DFT results

formula; case; theory; remark; bare-surface work function Φ_0 [eV]
(110) face of bare molybdenum; ordered monolayer of the carboxylic acid C13H10O2 (R-COOH → RCOO* + ½ H2, R = biphenyl-4-yl), Γ = 4.77 molecules nm⁻², 2/cell; optB88-vdW on rev-vdW-DF2 geometries; "not checked against measurements; noisy by about 0.05 eV"; 4.85
(111) face of bare gold; ordered monolayer of the thiol C12H26S (R-SH → RS* + ½ H2, R = dodecyl), Γ = 4.58 molecules nm⁻², 1/cell; rev-vdW-DF2; "not checked against measurements; without the herringbone reconstruction"; 5.44
bare W(110); ordered monolayer of the carboxylic acid C7H6O2 (R-COOH → RCOO* + ½ H2, R = phenyl), 3.54 molecules per nm², 1 per cell; optB88-vdW on rev-vdW-DF2 geometries; "not checked against measurements; noisy by about 0.05 eV"; 5.06
(111) face of bare silver; ordered monolayer of the thiol C12H10S (R-SH → RS* + ½ H2, R = biphenyl-4-yl), Γ = 3.97 molecules nm⁻², 2/cell; BEEF-vdW on rev-vdW-DF2 geometries; not checked against measurements; 4.67
(111) face of bare copper; ordered monolayer of the thiol C4H10S (R-SH → RS* + ½ H2, R = butyl), Γ = 3.64 molecules nm⁻², 1/cell; r2SCAN+rVV10 on rev-vdW-DF2 geometries; not checked against measurements; 4.95
bare Co(0001); ordered monolayer of the thiol C4H10S (R-SH → RS* + ½ H2, R = butyl), 5.44 molecules per nm², 2 per cell; optB88-vdW on rev-vdW-DF2 geometries; "not checked against measurements; noisy by about 0.05 eV"; 5.22
(111) face of bare iridium; ordered monolayer of the thiol C12H26S (R-SH → RS* + ½ H2, R = dodecyl), Γ = 3.93 molecules nm⁻², 1/cell; r2SCAN+rVV10 on rev-vdW-DF2 geometries; not checked against measurements; 5.63
(111) face of bare rhodium; ordered monolayer of the thiol C4H10S (R-SH → RS* + ½ H2, R = butyl), Γ = 4.02 molecules nm⁻², 1/cell; optB88-vdW on rev-vdW-DF2 geometries; "not checked against measurements; noisy by about 0.05 eV"; 5.46
(110) face of bare tantalum; ordered monolayer of the carboxylic acid C9H18O2 (R-COOH → RCOO* + ½ H2, R = octyl), Γ = 4.35 molecules nm⁻², 1/cell; BEEF-vdW on rev-vdW-DF2 geometries; not checked against measurements; 5.01
(0001) face of bare ruthenium; ordered monolayer of the amine C6H7N (R-NH2 → RNH2*, R = phenyl), Γ = 4.54 molecules nm⁻², 2/cell; BEEF-vdW on rev-vdW-DF2 geometries; not checked against measurements; 5.23